First-principles data

[mBJ] Ba2SrTa2O8 (R-3m) (remark: doubtful: the result may have an error that comes from the set-up or the analysis): CBM effective mass = 0.88 m0